3C-silicon carbide, substitutional oxygen impurity at the carbon site next to a carbon monovacancy, 3C polytype, charge +1, spin 1/2, about Cs symmetry, nucleus: Si with 3 C at 1.87 to 1.91 Å and 1 Si at 2.63 Å, with the most spin, mean of 2 alike by hybrid DFT (HSE06) (remark: the isotropic part lacks core polarization) => isotropic ²⁹Si hyperfine coupling a -218 MHz, axial ²⁹Si hyperfine coupling b (A∥ = a + 2b) -29.7 MHz
diamond cubic silicon, substitutional aluminum atom next to a substitutional gallium atom, charge -1, spin 1/2, about C3v symmetry, nucleus: Si with 3 Si at 2.34 to 2.35 Å and 1 Al at 2.41 Å, 4.04 Å from the atom with the most spin, mean of 3 alike by r2SCAN on HSE06 geometries (remark: the isotropic part lacks core polarization) => isotropic ²⁹Si hyperfine coupling a -13.5 MHz, axial ²⁹Si hyperfine coupling b (A∥ = a + 2b) -2.67 MHz
β-silicon nitride, native nitrogen interstitial, charge +2, spin 1/2, about Cs symmetry, nucleus: Si with 4 N at 1.68 to 1.94 Å, 2.48 Å from the atom with the most spin by hybrid DFT (HSE06) (remark: the isotropic part lacks core polarization) => isotropic ²⁹Si hyperfine coupling a -39.5 MHz, axial ²⁹Si hyperfine coupling b (A∥ = a + 2b) -7.93 MHz
low quartz (silica), substitutional chromium impurity at the silicon site, charge -1, spin 3/2, about C2 symmetry, nucleus: Si with 4 O at 1.57 to 1.63 Å, 3.2 Å from the atom with the most spin, mean of 2 alike by PBEsol on HSE06 geometries (remark: the isotropic part lacks core polarization) => isotropic ²⁹Si hyperfine coupling a -11.2 MHz, axial ²⁹Si hyperfine coupling b (A∥ = a + 2b) -0.71 MHz
Si$_2$N$_2$O (disilicon dinitride oxide) (space group Cmc2$_1$, No. 36), substitutional titanium impurity at the silicon site, charge -2, spin 1, about C1 symmetry, nucleus: Si with 1 O at 1.64 Å and 3 N at 1.65 to 1.75 Å, 3.07 Å from the atom with the most spin by hybrid DFT (HSE06) (remark: this charge is never the stable one; the ground state is unsure; the isotropic part lacks core polarization) => isotropic ²⁹Si hyperfine coupling a -23.6 MHz, axial ²⁹Si hyperfine coupling b (A∥ = a + 2b) -0.82 MHz
zircon-type hafnium silicate, hafnium monovacancy, charge -1, spin 1/2, about C1 symmetry, nucleus: Si with 4 O at 1.58 to 1.66 Å, 3.24 Å from the atom with the most spin by PBEsol on HSE06 geometries (remark: this charge is never the stable one; the isotropic part lacks core polarization) => isotropic ²⁹Si hyperfine coupling a 4.22 MHz, axial ²⁹Si hyperfine coupling b (A∥ = a + 2b) -0.22 MHz
zinc-blende Si$_{0.5}$Ge$_{0.5}$, substitutional phosphorus impurity at the germanium site next to a silicon monovacancy, an ordered alloy, charge -2, spin 1/2, about Cs symmetry, nucleus: Si with 4 Ge at 2.41 to 2.47 Å, 2.47 Å from the atom with the most spin, mean of 2 alike by PBEsol on HSE06 geometries (remark: the isotropic part lacks core polarization) => isotropic ²⁹Si hyperfine coupling a -41.0 MHz, axial ²⁹Si hyperfine coupling b (A∥ = a + 2b) -6.04 MHz